Calculated properties

Task: estimate the r2SCAN+rVV10 result for the reaction Mg-O + H2 → Mg-H + H-O of one molecule with one Mg-O bond in a-MgSiO3 (at one 2.02 Å bond picked for a low product, with the attacked Mg bonded to 5 O, and the leaving O to 1 Si and 2 Mg at angles of 91° and 137° to the bond, with the molecule beside it, before it reacts) (remark: a learned potential made the glass; other bonds change too).
Answer: r(Mg_attacked–O_leaving) 2.02 Å, Mg···H separation of the attacked centre and the guest molecule's attacking atom 2.34 Å, distance between the molecule's attacking and transferred hydrogen atoms 0.75 Å and leaving O–transferred H separation 3.11 Å